Computed values

Q: What does r2SCAN give for a neutral Mg monovacancy (V<sub>Mg</sub>) (site 3 of 3) in Mg<sub>5</sub>ZnO<sub>6</sub> (C2/m) (24-atom simulation cell)?
A: The cell spin magnetic moment is 2 μ_B and the largest on-site spin moment is 0.254 μ_B.

Q: What does PBE give for Al incorporated on the Ge sublattice (Al<sub>Ge</sub>) (site 2 of 2) in ordered Hf<sub>0.5</sub>Zr<sub>0.5</sub>GeO<sub>4</sub> (I-4) (sublattice concentration 1/4)?
A: The cell spin magnetic moment is 1 μ_B and the largest on-site spin moment is 0.124 μ_B.

Task: estimate the PBE result for Ga incorporated on the Pb sublattice (Ga<sub>Pb</sub>) in PbSnSTe (R3m) (doped with 25% gallium) (remark: doubtful).
Answer: cell spin magnetic moment 0.498 μ_B and largest on-site spin moment 0.087 μ_B

Task: estimate the PBE result for a neutral Si monovacancy (V<sub>Si</sub>) (next to 1 Ge and 3 Si) in ordered Ge<sub>0.125</sub>Si<sub>0.875</sub> (P-43m) (32-atom simulation cell) (remark: doubtful: the moment doesn't fit the electron count, so bands are partly filled on this k-mesh).
Answer: cell spin magnetic moment 0.518 μ_B and largest on-site spin moment 0.044 μ_B

Task: estimate the LDA result for Co incorporated on the In sublattice (Co<sub>In</sub>) in ordered In<sub>0.5</sub>Ga<sub>0.5</sub>S (P6<sub>3</sub>mc) (sublattice concentration 1/8).
Answer: cell spin magnetic moment 2.009 μ_B and largest on-site spin moment 1.641 μ_B

Q: What does PBE give for Mo incorporated on the Ta sublattice (Mo<sub>Ta</sub>) in ordered LiTa<sub>0.5</sub>Nb<sub>0.5</sub>O<sub>3</sub> (R3) (sublattice concentration 1/4) (remark: doubtful)?
A: The cell spin magnetic moment is 0.333 μ_B and the largest on-site spin moment is 0.263 μ_B.

Q: What does r2SCAN give for Sn incorporated on the In sublattice (Sn<sub>In</sub>) (site 1 of 3) in ordered In<sub>1.5</sub>Al<sub>0.5</sub>S<sub>3</sub> (R3) (sublattice concentration 1/9) (remark: doubtful: the moment doesn't fit the electron count, so bands are partly filled on this k-mesh)?
A: The cell spin magnetic moment is 0.875 μ_B and the largest on-site spin moment is 0.203 μ_B.

Q: What does PBEsol give for C substituting for N (next to 6 Al) in Sc4Al3N7 (Immm) (14.3% C) (remark: doubtful)?
A: The cell spin magnetic moment is 0.250 μ_B and the largest on-site spin moment is 0.079 μ_B.

Q: What does r2SCAN give for a neutral Nb self-interstitial (Nb<sub>i</sub>) in TaNbO<sub>5</sub> (P2<sub>1</sub>/m) (28-atom simulation cell) (remark: doubtful: the moment doesn't fit the electron count, so bands are partly filled on this k-mesh)?
A: The cell spin magnetic moment is 0.888 μ_B and the largest on-site spin moment is 0.385 μ_B.

Q: What does MS2 give for Ru incorporated on the Fe sublattice (Ru<sub>Fe</sub>) in filled skutterudite LaFe<sub>4</sub>Sb<sub>12</sub> (doped with 12.5% ruthenium)?
A: The cell spin magnetic moment is 1.974 μ_B and the largest on-site spin moment is 0.482 μ_B.

Q: What does LDA give for a neutral As monovacancy (V<sub>As</sub>) (site 2 of 3) in ordered AlAs<sub>0.5</sub>P<sub>0.5</sub> (P3m1) (48-atom simulation cell) (remark: doubtful: the moment doesn't fit the electron count, so bands are partly filled on this k-mesh)?
A: The cell spin magnetic moment is 0.556 μ_B and the largest on-site spin moment is 0.028 μ_B.

Q: What does vdW-DF-cx give for a neutral Ge monovacancy (V<sub>Ge</sub>) in ordered Ge<sub>0.25</sub>Si<sub>0.75</sub> (R3m) (+1.5% biaxial strain in the (0001) plane (cubic {111}), 28-atom supercell) (remark: doubtful)?
A: The cell spin magnetic moment is 0.204 μ_B and the largest on-site spin moment is 0.089 μ_B.

Task: estimate the TASK result for N incorporated on the O sublattice (N<sub>O</sub>) in ZrO<sub>2</sub> (P4<sub>2</sub>/nmc) (doped with 25% nitrogen).
Answer: cell spin magnetic moment 1 μ_B and largest on-site spin moment 0.337 μ_B

Q: What does PBEsol+U give for a neutral O monovacancy (V<sub>O</sub>) (site 2 of 2) in SrTiO<sub>3</sub> (Amm2) (30-atom simulation cell) (remark: doubtful)?
A: The cell spin magnetic moment is 0.447 μ_B and the largest on-site spin moment is 0.189 μ_B.

Q: What does revTPSS give for Sb incorporated on the Se sublattice (Sb<sub>Se</sub>) in ordered ZnSe<sub>0.5</sub>Te<sub>0.5</sub> (R3m) (sublattice concentration 1/7) (remark: doubtful: the cell isn't fully relaxed)?
A: The cell spin magnetic moment is 0.777 μ_B and the largest on-site spin moment is 0.109 μ_B.

Task: estimate the PW91 result for a neutral K monovacancy (V<sub>K</sub>) in KH<sub>3</sub>F<sub>4</sub> (R-3c) (32-atom simulation cell).
Answer: cell spin magnetic moment 1 μ_B and largest on-site spin moment 0.097 μ_B

Task: estimate the PW91 result for a neutral Si monovacancy (V<sub>Si</sub>) (site 4 of 5) in ordered Ge<sub>0.5</sub>Si<sub>2.5</sub>N<sub>4</sub> (Pm) (28-atom simulation cell).
Answer: cell spin magnetic moment 3.944 μ_B and largest on-site spin moment 0.835 μ_B

Q: What does PBEsol give for a neutral Nb vacancy (site 2 of 2) in Nb4VS8 (P63/mmc) (26-atom cell)?
A: The cell spin magnetic moment is 2.619 μ_B and the largest on-site spin moment is 1.221 μ_B.

Task: estimate the PBE result for Ga substituting for Zn (site 1 of 2) in Zn3V2O8 (Cmce) (1 in 6).
Answer: cell spin magnetic moment 1 μ_B and largest on-site spin moment 0.271 μ_B

Task: estimate the PBE result for As substituting for S in zinc-blende BeS (F-43m) (3.7% As).
Answer: cell spin magnetic moment 0.998 μ_B and largest on-site spin moment 0.251 μ_B

Q: What does r2SCAN+D3(BJ) give for a neutral Sc vacancy (site 2 of 2) in Sc4YN5 (C2/m) (50-atom cell) (remark: doubtful)?
A: The cell spin magnetic moment is 1 μ_B.

Task: estimate the LDA result for a neutral H interstitial defect (H<sub>i</sub>) in Pb<sub>3</sub>Ti<sub>2</sub>SnO<sub>9</sub> (P4mm) (30-atom simulation cell) (remark: doubtful: the moment doesn't fit the electron count, so bands are partly filled on this k-mesh).
Answer: cell spin magnetic moment 0.624 μ_B and largest on-site spin moment 0.220 μ_B

Q: What does PBE give for a neutral Ge monovacancy (V<sub>Ge</sub>) in GeSi<sub>2</sub>O<sub>6</sub> (C2) (36-atom simulation cell)?
A: The cell spin magnetic moment is 4 μ_B and the largest on-site spin moment is 0.662 μ_B.

Task: estimate the r2SCAN+D3(BJ) result for Cl substituting for O (next to 4 Ti) in Hf3Ti3N4O6 (Amm2) (8.33% Cl).
Answer: cell spin magnetic moment 1 μ_B and largest on-site spin moment 0.424 μ_B

Q: What does PBE give for a neutral Sc monovacancy (V<sub>Sc</sub>) (site 2 of 2) in ordered YSc<sub>0.5</sub>Al<sub>0.5</sub>N<sub>2</sub> (R3m) (48-atom simulation cell) (remark: doubtful)?
A: The cell spin magnetic moment is 0.344 μ_B and the largest on-site spin moment is 0.042 μ_B.

Q: What does LAK give for Al incorporated on the Ge sublattice (Al<sub>Ge</sub>) (next to 2 S and 1 Se) in a sheet of ordered GeS<sub>0.5</sub>Se<sub>0.5</sub> (doped with 25% aluminum) (remark: doubtful)?
A: The cell spin magnetic moment is 1 μ_B.

Task: estimate the AM05 result for a neutral Al vacancy (6-fold site) in Al2O3 (R3m) (35-atom cell).
Answer: cell spin magnetic moment 2.992 μ_B and largest on-site spin moment 0.496 μ_B

Q: What does PBEsol give for W incorporated on the Ti sublattice (W<sub>Ti</sub>) in rutile TiO<sub>2</sub> (P4<sub>2</sub>/mnm) (sublattice concentration 1/8) (remark: doubtful)?
A: The cell spin magnetic moment is 0.363 μ_B and the largest on-site spin moment is 0.096 μ_B.

Task: estimate the PBEsol result for N substituting for O (site 1 of 3) in GeSi3O8 (C2/m) (6.25% N).
Answer: cell spin magnetic moment 1 μ_B and largest on-site spin moment 0.527 μ_B

Task: estimate the r2SCAN+rVV10 result for As incorporated on the Te sublattice (As<sub>Te</sub>) (site 1 of 3) in ordered WSe<sub>0.5</sub>Te<sub>1.5</sub> (P3m1) (doped with 8.33% arsenic) (remark: doubtful: the moment doesn't fit the electron count, so bands are partly filled on this k-mesh).
Answer: cell spin magnetic moment 0.874 μ_B and largest on-site spin moment 0.136 μ_B

Q: What does LDA give for As incorporated on the S sublattice (As<sub>S</sub>) (site 1 of 2) in Cd<sub>3</sub>SSe<sub>2</sub> (Cm) (sublattice concentration 1/6) (remark: doubtful: the moment doesn't fit the electron count, so bands are partly filled on this k-mesh)?
A: The cell spin magnetic moment is 0.750 μ_B and the largest on-site spin moment is 0.155 μ_B.

Task: estimate the r2SCAN result for Se incorporated on the S sublattice (Se<sub>S</sub>) in MnS (R-3m) (sublattice concentration 1/14).
Answer: cell spin magnetic moment 0.000 μ_B and largest on-site spin moment 4.171 μ_B